First-principles data

| compound | case | method | remark | result |
|---|---|---|---|---|
| amorphous HfO2 surface bearing 6.7 OH groups per nm² | reaction O-[C3H7Cl2Si]* + Hf(NMe2)4 → O-Hf(NMe2)3* + [C3H7Cl2Si]NMe2* (Hf(NMe2)4 = tetrakis(dimethylamido)hafnium) at a full inhibitor layer of trichloro(propyl)silane (bound by Si(nPr)Cl3 + H* → SiC3H7Cl2* + HCl; 2.5 per nm²), 1.19 nm² cell | optB88-vdW//r²SCAN+rVV10 | not checked against measurements; one patch of a glass that a learned potential made; other bonds change too | reaction energy (from the separated reactants to the adsorbed products) -0.41 eV |
| cleavage of iodine from surface-bound SiClI2, with SiClI and I both staying adsorbed, on tetragonal WSi2(112) terminated by silicon | - | optB88-vdW//rev-vdW-DF2 | not checked against measurements | reaction energy (each species adsorbed separately) -0.45 eV |
| TiBr4* + SiCl3* → TiBr3* + SiBrCl3* on C54-TiSi2(111) (Si termination) | - | rev-vdW-DF2 | this method puts whole depositions too far uphill | reaction energy (each species adsorbed separately) 0.68 eV |
| TiN(100) (clean surface) | reaction SiMe3Cl → SiMe3* + Cl* (SiMe3Cl = chlorotrimethylsilane), 1.16 nm² cell | optB88-vdW//r²SCAN+rVV10 | not checked against measurements | reaction energy (from the separated reactants to the adsorbed products) -0.88 eV |
| elementary step Ti(CH3)I3* + * → TiI3* + CH3* on Al-terminated Al3Ti(110) | - | RPBE//rev-vdW-DF2 | this method puts whole depositions too far uphill | reaction energy (each species adsorbed separately) -0.11 eV |
| the reaction Al(CH3)3* + Ti(CH3)Cl3* → Al(CH3)3Cl* + Ti(CH3)Cl2* on Al-terminated γ-TiAl(110) | - | RPBE//rev-vdW-DF2 | this method puts whole depositions too far uphill; may include the slab's own magnetism | reaction energy (each species adsorbed separately) 0.28 eV |
| BSG (Si30B8O72, B:Si = 4:15) | reaction B-O + HF → B-F + H-O of one molecule with one B-O bond, at one 1.36 Å bond picked as typical, with the attacked B bonded to 3 O, and the leaving O to 1 B and 1 Si at an angle of 145° to the bond | r²SCAN on r²SCAN+rVV10 geometries | the same calculation in r2SCAN+rVV10 missed its lab check on reaction energies; the glass is a bond-switching model; the attacked bond doesn't fully break | reaction energy (from the free gas and the empty glass, negative if favourable) -0.03 eV |
| W(110) with 0.9 F per nm² on its terrace | etch step *WOF3 + *F → WOF4(g) (the W is an adatom, and takes F from the terrace), 1.13 nm² cell | r²SCAN+rVV10 | not checked against measurements | reaction energy (to the separated products) 4.06 eV; reaction energy (to the adsorbed products, before desorption) 0.72 eV; desorption energy of the gaseous product 3.34 eV |
| the reaction COH* → OH* + C* on Co/Si-terminated CoSi(100) | - | RPBE//rev-vdW-DF2 | not checked against measurements; the surface itself rearranges | reaction energy (each species adsorbed separately) -0.13 eV |
| hydroxylated α-Al2O3(0001), with 15.3 bridging OH per nm² | reaction OH* + CF3COOH → O2CCF3* + H2O (surface group's replacement), 1.37 nm² cell | r²SCAN+rVV10 | not checked against measurements | reaction energy (from the separated reactants to the separated products) -0.31 eV |
| β-Si3N4(0001) surface with 6.0 NH2/nm² and 6.0 NH/nm² | reaction Hf-N-H* + Si2Cl6 → Hf-N-Si(SiCl3)Cl2* + HCl (next cycle's ligand exchange; following N-H* + HfCl4 → N-HfCl3* + HCl and then N-HfCl3* + NH3 → N-HfCl2(NH2)* + HCl and then N-HfCl2(NH2)* + NH3 → N-HfCl(NH2)2* + HCl and then N-HfCl(NH2)2* + NH3 → N-Hf(NH2)3* + HCl; the grafted Hf is bonded to one N and two NH2 of the surface; SiCl3 = trichlorosilyl), 1.50 nm² cell | rev-vdW-DF2//r²SCAN+rVV10 | not checked against measurements; the by-product is still bonded | reaction energy (from the separated reactants to the adsorbed products, before desorption) -1.11 eV; desorption energy of the gaseous product 0.60 eV |
| Nb(110) with 3.3 Cl per nm² on its terrace | etch step *NbCl + *Cl → NbCl2(g) (the Nb is an adatom, and takes Cl from the terrace), 1.23 nm² cell | RPBE//r²SCAN+rVV10 | not checked against measurements; its electronic state is in doubt; the open-shell product is less sure | reaction energy (to the separated products) 3.65 eV |
| dissociation of adsorbed SiCl into adsorbed Cl and Si on Si-terminated tetragonal MoSi2(112) | - | optB88-vdW//rev-vdW-DF2 | not checked against measurements; the surface itself rearranges | reaction energy (each species adsorbed separately) -0.61 eV |
| hydrogenated a-SiCN containing 39 atom % H (Si36N22C28H54 supercell) | reaction Si-H + HF → Si-F + H2 of one molecule with one Si-H bond, at one 1.49 Å bond picked for a low transition state, with the attacked Si bonded to 1 H, 2 N and 1 C, and the leaving H to 1 Si | r²SCAN+rVV10 | this method missed its lab check on reaction energies; the glass is a bond-switching model | reaction energy (from the free gas and the empty glass, with the by-product removed to the gas, negative if favourable) -1.64 eV |
| the reaction cyclo[SiSiSi]* → SiSiSi* on Rh(111) | - | optB88-vdW//rev-vdW-DF2 | not checked against measurements; an adsorbate's atoms are at most weakly bonded to each other | reaction energy (each species adsorbed separately) 0.04 eV |
| CHCCC* fragmentation step giving CHC* + C2* on an Mo(321) slab | - | RPBE//rev-vdW-DF2 | not checked against measurements | reaction energy (each species adsorbed separately) -0.84 eV |
| clean ruthenium (0001) surface | reaction Ru(tmm)(CO)3 → Ru(tmm)(CO)2* + CO* (Ru(tmm)(CO)3 = tricarbonyl(trimethylenemethane)ruthenium) at a full inhibitor layer of acetylacetone (enol) (bound by Hacac → C5H7O2* + ½ H2; 2.5 per nm²), 1.57 nm² cell | rev-vdW-DF2//r²SCAN+rVV10 | not checked against measurements; the inhibitors move aside, over an unknown barrier | reaction energy (from the separated reactants to the adsorbed products) -2.07 eV |
| otherwise H-passivated 4H-SiC(0001) surface with bilayer-high steps | reaction AlCl3(g) → AlCl2* + Cl* (dissociative adsorption) at two neighbouring atoms of a step's edge (bare C and bare C), 2.62 nm² cell | ωB97M-V//r²SCAN+rVV10 | not checked against measurements | reaction energy (from the separated reactants to the product) -2.18 eV |
| the reaction CO* → C* + O* on Si-terminated NbSi2(10-12) | - | optB88-vdW//rev-vdW-DF2 | not checked against measurements; the surface itself rearranges | reaction energy (each species adsorbed separately) -1.15 eV |
| decomposition of adsorbed CH3C(C)CH to adsorbed CH2C(C)CH and adsorbed H on the nitrogen-terminated (10-11) face of ε-TaN | - | r²SCAN+rVV10//rev-vdW-DF2 | not checked against measurements | reaction energy (each species adsorbed separately) -0.21 eV |
| reaction Al(CH2CHCH2)(N(CH3)2)* → Al(N(CH3)2)* + CH2CHCH2* on Al/Co-terminated CoAl(110) | - | rev-vdW-DF2 | this method puts whole depositions too far uphill | reaction energy (each species adsorbed separately) -0.28 eV |
| hydroxylated hexagonal La2O3(0001), with 10.0 OH per nm² | reaction HfCl4 → HfCl3* + Cl*, 1.20 nm² cell | HSE06-D3(BJ)//r²SCAN+rVV10 | not checked against measurements; other bonds change too; the slab has a lower form; the surface has many forms, and lower ones may exist | reaction energy (from the separated reactants to the adsorbed products) -4.56 eV |
| elementary step SiClCH3* + * → CH3* + SiCl* on Si-terminated NiSi2(111) | - | optB88-vdW//rev-vdW-DF2 | not checked against measurements | reaction energy (each species adsorbed separately) -0.16 eV |
| reaction chain-C6* → CCCCC* + C* on Si-terminated PtSi(011) (axes b < a < c) | chain-C6: a chain of bare carbon atoms | rev-vdW-DF2 | not checked against measurements | reaction energy (each species adsorbed separately) 1.66 eV |
| SiI2* dissociation to SiI* and I* on NiSi(010) with mixed Ni/Si termination (indexed with b < a < c) | - | r²SCAN+rVV10//rev-vdW-DF2 | not checked against measurements | reaction energy (each species adsorbed separately) -0.28 eV |
| hydroxylated bixbyite In2O3(111), with 3.4 bridging OH per nm² | reaction O-H* + MoO2Cl2 → O-MoO2Cl* + HCl (first ligand exchange), 1.78 nm² cell | rev-vdW-DF2//r²SCAN+rVV10 | not checked against measurements | reaction energy (from the separated reactants to the separated products) -0.84 eV; reaction energy (from the separated reactants to the separated products, at the best site found) -0.96 eV; reaction energy (from the separated reactants to the adsorbed products, before desorption) -1.11 eV; desorption energy of the gaseous product 0.27 eV |
| elementary step CH2NCH* + * → CH2N* + CH* on Si-terminated TaSi2(10-12) | - | rev-vdW-DF2 | not checked against measurements; the surface itself rearranges | reaction energy (each species adsorbed separately) -0.69 eV |
| amorphous Si2N2O substrate exposing 1.7 NH2, 3.4 OH and 3.4 NH sites per square nanometer | reaction aniline → NHPh* + H* (by N-H scission, opening one of the surface's Si-N bonds), 1.18 nm² cell | r²SCAN+rVV10 | not checked against measurements; its edge-sharing tetrahedra may be unusually reactive; one patch of a glass that a learned potential made; the slab has a lower form | reaction energy (from the separated reactants to the adsorbed products) -0.77 eV |
| hydrogen-covered silicon (001)-2×1 surface with a single subsurface arsenic atom immediately under the reacting site | reaction H* + H* → H2(g) (recombinative desorption) at neighbouring atoms of two dimers in one row (Si-H and Si-H), 2.36 nm² cell | RPBE//r²SCAN+rVV10 | not checked against measurements | reaction energy (to the separated products) 1.01 eV; reaction energy (to the adsorbed products, before desorption) 1.06 eV; desorption energy of the gaseous product -0.05 eV |
| surface dissociation step C2H5* + * → CH3CH* + H* on Al/Ir-terminated IrAl(110) | - | r²SCAN+rVV10//rev-vdW-DF2 | not checked against measurements | reaction energy (each species adsorbed separately) -0.23 eV |
| surface dissociation step HCN* + * → CN* + H* on Co/Si-terminated CoSi2(110) | - | rev-vdW-DF2 | not checked against measurements | reaction energy (each species adsorbed separately) 0.37 eV |
| the reaction Ir(CO)3* → Ir(CO)2* + CO* on Ir(111) | - | r²SCAN+rVV10//rev-vdW-DF2 | this method puts whole depositions too far uphill | reaction energy (each species adsorbed separately) -0.33 eV |